Calculated properties

With HISS, we obtain for the hafnium zirconium carbide HfZrC (#156) a density of states within about 0.2 eV of the Fermi level of 0.482 states/eV per atom and a mean Fermi velocity of 4.211 10⁵ m/s.